| crystal | case | method | remark | result |
|---|---|---|---|---|
| amorphous InGaZnO4 | O atom (bonded to 2 Ga and 1 Zn; to 1 In, 2 Ga and 1 Zn without the defect; 2.47 Å from the defect) at an O vacancy (charge +2; the missing O was bonded to 2 Ga and 1 Zn; nearest metals Ga at 2.3 Å, Zn at 2.4 Å, Ga at 2.4 Å, Ga at 3.1 Å and In at 3.5 Å) | HSE06 on r²SCAN geometries | such values missed their lab check; a learned potential made the glass | ¹⁷O quadrupolar coupling constant C_Q 4.38 MHz |
| amorphous oxide with a metal composition of In:Ga:Zn = 4:2:3 | O atom (bonded to 2 In and 2 Zn at 1.98 to 2.22 Å), melt-quench model no. 2, without defects | r²SCAN with semicore states | such values missed their lab check; a learned potential made the glass | ¹⁷O quadrupolar coupling constant C_Q 1.48 MHz |
| a-In-Ga-O (cation ratio In:Ga = 3:1) | O atom (bonded to 2 In and 1 Ga at 1.92 to 2.11 Å), melt-quench model no. 1, without defects | r2SCAN | such values missed their lab check; a learned potential made the glass | ¹⁷O quadrupolar coupling constant C_Q 6.25 MHz; electric field gradient asymmetry parameter 0.28 |
| amorphous oxide with a metal composition of In:Ga:Zn = 5:1:3 | O atom (bonded to 3 In and 1 Zn; 2.67 Å from the defect) at an O vacancy holding one H (charge -1; as H on metal; the missing O was bonded to 2 In, 1 Ga and 1 Zn; nearest metals Ga at 2.0 Å, In at 2.2 Å, In at 2.2 Å, Zn at 2.3 Å and In at 3.4 Å) | HSE06 on r²SCAN geometries | such values missed their lab check; a learned potential made the glass; it may ionize in a larger cell; metals trap two of the electrons, and in HSE06 such forms are almost never as stable as charge +1 | ¹⁷O quadrupolar coupling constant C_Q -3.59 MHz |
| amorphous In-Ga-Zn oxide (In:Ga:Zn = 5:1:6) | O atom (bonded to 2 In and 2 Zn at 1.95 to 2.40 Å), defect-free, quenched sample 1 | r2SCAN | such values missed their lab check; a learned potential made the glass | ¹⁷O quadrupolar coupling constant C_Q 4.19 MHz; electric field gradient asymmetry parameter 0.64 |
| a-In-Zn-O (cation ratio In:Zn = 1:3) | O atom (bonded to 4 Zn; 2.49 Å from the defect) at an O vacancy holding one H (charge +1; as H on metal; the missing O was bonded to 1 In and 3 Zn; nearest metals Zn at 1.9 Å, In at 2.1 Å, Zn at 2.3 Å, Zn at 2.8 Å and Zn at 3.2 Å) | r2SCAN | such values missed their lab check; a learned potential made the glass | ¹⁷O quadrupolar coupling constant C_Q 2.93 MHz; electric field gradient asymmetry parameter 0.28 |
| amorphous oxide with a metal composition of In:Ga:Zn = 4:1:1 | O atom (bonded to 1 In and 2 Ga at 1.83 to 2.11 Å), melt-quench model no. 2, without defects | r²SCAN with semicore states | such values missed their lab check; a learned potential made the glass | ¹⁷O quadrupolar coupling constant C_Q 4.30 MHz |
| a-Ga-Zn-O (cation ratio Ga:Zn = 1:1) | O atom (bonded to 3 Ga; 2.74 Å from the defect) at interstitial H (charge -1; as H on metal; nearest metals Zn at 1.6 Å, Ga at 2.2 Å, Ga at 2.4 Å, Ga at 2.9 Å and Ga at 3.0 Å) | LAK on r²SCAN geometries | such values missed their lab check; a learned potential made the glass; usually not the lowest form at this charge | ¹⁷O quadrupolar coupling constant C_Q 5.51 MHz |
| amorphous oxide with a metal composition of In:Ga:Zn = 2:2:1 | O atom (bonded to 2 Ga and 1 Zn at 1.80 to 2.01 Å), melt-quench model no. 4, without defects | r²SCAN with semicore states | such values missed their lab check; a learned potential made the glass; the sign means little, as η is near 1 | ¹⁷O quadrupolar coupling constant C_Q 3.65 MHz |
| amorphous oxide with a metal composition of In:Ga:Zn = 1:4:1 | O atom (bonded to 2 In and 1 Ga; 3.23 Å from the defect) at interstitial H (charge +1; as a hydroxyl; nearest metals Ga at 2.5 Å, Zn at 2.5 Å, In at 3.0 Å, Ga at 3.4 Å and In at 3.4 Å) | r2SCAN | such values missed their lab check; a learned potential made the glass | ¹⁷O quadrupolar coupling constant C_Q 6.38 MHz; electric field gradient asymmetry parameter 0.32 |
| amorphous oxide with a metal composition of In:Ga:Zn = 1:1:2 | O atom (bonded to 1 Ga and 2 Zn; 3.46 Å from the defect) at interstitial H (charge +1; as a hydroxyl; nearest metals Zn at 2.3 Å, Ga at 2.4 Å, Ga at 2.7 Å, Zn at 2.9 Å and Zn at 3.1 Å) | LAK on r²SCAN geometries | such values missed their lab check; a learned potential made the glass; includes a lasting rearrangement of the glass; the sign means little, as η is near 1 | ¹⁷O quadrupolar coupling constant C_Q -2.93 MHz |
| amorphous In-Ga-Zn oxide (In:Ga:Zn = 3:1:1) | O atom (bonded to 2 Ga and 1 Zn at 1.84 to 2.03 Å), defect-free, quenched sample 1 | LAK on r²SCAN geometries | such values missed their lab check; a learned potential made the glass; the sign means little, as η is near 1 | ¹⁷O quadrupolar coupling constant C_Q 3.40 MHz |
| a-In-Ga-O (cation ratio In:Ga = 2:1) | O atom (bonded to 3 In and 1 Ga; 2.59 Å from the defect) at interstitial H (charge -1; as a hydroxyl; nearest metals Ga at 2.4 Å, In at 2.4 Å, Ga at 2.4 Å, In at 2.7 Å and Ga at 2.7 Å) | HSE06 on r²SCAN geometries | such values missed their lab check; a learned potential made the glass; the structure isn't a minimum in HSE06; metals trap two of the electrons, and in HSE06 such forms are almost never as stable as charge +1; the sign means little, as η is near 1 | ¹⁷O quadrupolar coupling constant C_Q 3.36 MHz |
| amorphous oxide with a metal composition of In:Ga:Zn = 3:2:1 | O atom (bonded to 1 In, 1 Ga and 1 Zn at 1.80 to 2.11 Å) (the lower in coupling of 2 such), melt-quench model no. 2, without defects | LAK on r²SCAN geometries | such values missed their lab check; a learned potential made the glass | ¹⁷O quadrupolar coupling constant C_Q -3.33 MHz |
| amorphous oxide with a metal composition of In:Ga:Zn = 1:2:1 | O atom (neighbours Ga at 1.85 Å (which has 4 O), Ga at 1.96 Å (4 O), In at 2.11 Å (6 O); 3.69 Å from the defect) at interstitial H (charge -1; as H on metal; nearest metals Zn at 1.6 Å, Ga at 1.8 Å, In at 3.1 Å, Ga at 3.2 Å and Ga at 3.2 Å) | LAK on r²SCAN geometries | such values missed their lab check; a learned potential made the glass; usually not the lowest form at this charge | ¹⁷O quadrupolar coupling constant C_Q 4.65 MHz; electric field gradient asymmetry parameter 0.52 |
| amorphous oxide with a metal composition of In:Ga:Zn = 10:1:1 | O atom (bonded to 3 In and 1 Zn at 1.92 to 2.19 Å), melt-quench model no. 4, without defects | r²SCAN with semicore states | such values missed their lab check; a learned potential made the glass; the sign means little, as η is near 1 | ¹⁷O quadrupolar coupling constant C_Q 2.53 MHz |
| amorphous oxide with a metal composition of In:Ga:Zn = 2:3:1 | O atom (bonded to 1 In and 2 Ga at 1.84 to 2.21 Å), melt-quench model no. 2, without defects | r2SCAN | such values missed their lab check; a learned potential made the glass | ¹⁷O quadrupolar coupling constant C_Q 4.70 MHz; electric field gradient asymmetry parameter 0.71 |
| a-In-Zn-O (cation ratio In:Zn = 1:5) | O atom (bonded to 2 In and 2 Zn at 2.08 to 2.21 Å), melt-quench model no. 1, without defects | r²SCAN with semicore states | such values missed their lab check; a learned potential made the glass | ¹⁷O quadrupolar coupling constant C_Q 3.39 MHz |
| amorphous oxide with a metal composition of In:Ga:Zn = 1:3:6 | O atom (bonded to 1 In and 3 Zn; 3.41 Å from the defect) at an O vacancy (charge 0; the missing O was bonded to 2 In, 1 Ga and 1 Zn; nearest metals Zn at 1.8 Å, In at 1.8 Å, Ga at 2.3 Å, In at 2.6 Å and Zn at 3.3 Å) | r2SCAN | such values missed their lab check; a learned potential made the glass; it may ionize in a larger cell | ¹⁷O quadrupolar coupling constant C_Q -2.39 MHz; electric field gradient asymmetry parameter 0.27 |
| amorphous oxide with a metal composition of In:Ga:Zn = 1:1:4 | O atom (bonded to 1 Ga and 2 Zn; 3.62 Å from the defect) at interstitial H (charge +1; as a hydroxyl; nearest metals Ga at 2.5 Å, Zn at 2.5 Å, Zn at 2.5 Å, Zn at 2.6 Å and Zn at 2.9 Å) | LAK on r²SCAN geometries | such values missed their lab check; a learned potential made the glass | ¹⁷O quadrupolar coupling constant C_Q 5.14 MHz |
| amorphous oxide with a metal composition of In:Ga:Zn = 1:3:2 | O atom (bonded to 1 In and 2 Ga at 1.90 to 2.07 Å), melt-quench model no. 7, without defects | r²SCAN with semicore states | such values missed their lab check; a learned potential made the glass | ¹⁷O quadrupolar coupling constant C_Q 4.84 MHz |
| amorphous oxide with a metal composition of In:Ga:Zn = 2:1:1 | O atom (bonded to 3 Ga; 3.43 Å from the defect) at an O vacancy holding one H (charge +1; as H on metal; the missing O was bonded to 2 In, 1 Ga and 1 Zn; nearest metals In at 2.1 Å, Zn at 2.2 Å, In at 2.2 Å, Ga at 2.5 Å and Zn at 3.0 Å) | LAK on r²SCAN geometries | such values missed their lab check; a learned potential made the glass | ¹⁷O quadrupolar coupling constant C_Q 4.77 MHz |
| amorphous In2O3 | O atom (bonded to 3 In at 2.01 to 2.10 Å), melt-quench model no. 1, without defects | LAK on r²SCAN geometries | such values missed their lab check; a learned potential made the glass | ¹⁷O quadrupolar coupling constant C_Q 5.99 MHz |
| amorphous Ga2O3 | O atom (bonded to 3 Ga; 3.90 Å from the defect) at interstitial H (charge -1; as a hydroxyl; nearest metals Ga at 2.5 Å, Ga at 2.6 Å, Ga at 2.6 Å, Ga at 2.7 Å and Ga at 3.0 Å) | HSE06 on r²SCAN geometries | such values missed their lab check; a learned potential made the glass; metals trap two of the electrons, and in HSE06 such forms are almost never as stable as charge +1 | ¹⁷O quadrupolar coupling constant C_Q 3.91 MHz |